## NbTa2VC2 in Pm
r2SCAN-L results
density of states within about 0.2 eV of the Fermi level: 0.339 states/eV per atom

## CsKBe2Br6 in #8, biaxially strained by -1.5% in the (100) plane
r²SCAN results
volume: 31.7 Å³/atom

## HfVB4 in #51, superlattice with a 2 + 2 repeat
r²SCAN results
mean distance from Hf to its 12 nearest neighbours: 2.439 Å

## NaK2I3 in #139
GGA-PBEsol results
remark: without LO-TO splitting
highest zone-center phonon: 123 cm-1

## Ba2Li in #140, in the unit cell of Ba2Zn
OFR2 results
density of states within about 0.2 eV of the Fermi level: 1.444 states/eV per atom

## NaN3 in R-3m
DFT-LDA results
calculated smallest direct gap: 4.333 eV

## PbMgSnTe3 in #44
GGA-PBEsol results
remark: without LO-TO splitting
highest zone-center phonon: 184 cm-1

## CaNiCu2 in #160
HSE results
elastic Debye temperature: 288.9 K

## CsYS2O8 in #164, in the unit cell of CsScS2O8
r2SCAN+D3(BJ)-ATM results
static dielectric constant: 5.5

## Rb2MgO2 in #72
SevenNet-0 (machine-learned potential) results
shear modulus (Hill average): 8.69 GPa
Young's modulus (Hill average): 23.91 GPa
Poisson's ratio (Hill average): 0.376
longitudinal speed of sound in a polycrystal: 3.398 km/s
transverse speed of sound in a polycrystal: 1.514 km/s
elastic Debye temperature: 187.7 K

## ScAlN2 in #166, biaxially strained by +2% in the (0001) plane
HSE results
calculated band gap: 1.57 eV

## SrPbFeNbO6 in F-43m
PBEsol+U results
remark: not the ground state
largest spin moment on one atom: 4.388 μB

## CsZnInCl6 in #149
GGA-PBEsol results
elastic constant C44: 6.47 GPa
Poisson's ratio (Hill average): 0.325
longitudinal speed of sound in a polycrystal: 3.014 km/s
transverse speed of sound in a polycrystal: 1.534 km/s
elastic Debye temperature: 162.8 K

## WTa5C6 in #21
GGA-PBEsol results
formation energy: 0.03 eV/atom

## Hf2TeSe in #74
r²SCAN results
density of states within about 0.4 eV of the Fermi level: 0.579 states/eV per atom

## Rb2Li2SiO4 in #12
DFT-LDA results
electron effective mass: 0.37 m_e